First-principles data

Crystal	Symmetry	Theory	Result
Ba2ZnIn3Sn4	P-4m2	r2SCAN	resistivity × MFP, worst axis 186 ×10⁻¹⁶ Ω m²
RhAuSn₄	P4/mmm, tetragonal	r2SCAN	resistivity × MFP, worst axis 16.6 ×10⁻¹⁶ Ω m²
BaF	R-3m	r2SCAN	resistivity × MFP, worst axis 43.9 ×10⁻¹⁶ Ω m²
NbW₂B₄	Immm, orthorhombic	r2SCAN	resistivity × MFP, worst axis 10.5 ×10⁻¹⁶ Ω m²
Sc2Pd3Cu2	C2/m	r2SCAN	resistivity × MFP, worst axis 18.5 ×10⁻¹⁶ Ω m²
LaCoC₂	Amm2, orthorhombic	r2SCAN	resistivity × MFP, worst axis 49.7 ×10⁻¹⁶ Ω m²
DyPtSn	P-62m	r2SCAN	resistivity × MFP, worst axis 48.9 ×10⁻¹⁶ Ω m²
Ag₁₀In₆Ga	P3̄1m, trigonal	r2SCAN	resistivity × MFP, worst axis 19.7 ×10⁻¹⁶ Ω m²
ZrPdAu₂	Pmmn, orthorhombic	r2SCAN	resistivity × MFP, worst axis 25.0 ×10⁻¹⁶ Ω m²
La2YAu2	P4/mbm	r2SCAN	resistivity × MFP, worst axis 23.6 ×10⁻¹⁶ Ω m²
Nb₃N	Pnma, orthorhombic	r2SCAN	resistivity × MFP, worst axis 63.4 ×10⁻¹⁶ Ω m²
La₂CoIr₃P₄	P4̄m2, tetragonal	r2SCAN	resistivity × MFP, worst axis 40.4 ×10⁻¹⁶ Ω m²
HfAu₆Al	C2/m, monoclinic	r2SCAN	resistivity × MFP, worst axis 35.6 ×10⁻¹⁶ Ω m²
Ti₃Ir₂Ga	P4/mmm, tetragonal	r2SCAN	resistivity × MFP, worst axis 47.4 ×10⁻¹⁶ Ω m²
Ta₆Fe₅Ru	Cmmm, orthorhombic	r2SCAN	resistivity × MFP, worst axis 13.6 ×10⁻¹⁶ Ω m²; charge-current spin polarization P_j 32 %
Ba₅YO₆	C2/m, monoclinic	r2SCAN	resistivity × MFP, worst axis 63.2 ×10⁻¹⁶ Ω m²